compound, symmetry, case, functional, lowest optical phonon at the zone centre (negative if imaginary) [cm⁻¹]
CuZr2, C2/m, -, DFT-r2SCAN, 96.07
CsMgZn3As3, Pmm2, on the lattice of CsCdZn3As3, DFT-r2SCAN, 41.69